We ran r2SCAN+rVV10 on rearranged NH2/NH-terminated amorphous Si3N4 after adsorption of 3.4 HCl/nm² (1.16 nm² slab cell) (remark: a rebuilt layer, which a real surface needn't reach; from a provisional projection; one patch of a glass that a learned potential made) and found that its mean ICOHP of the intact back bonds to Si before the modification (lifted surface N bonded to 1 H of the added atoms) is -7.52 eV and its mean ICOHP of the intact back bonds to Si after the modification (lifted surface N bonded to 1 H of the added atoms) is -8.70 eV.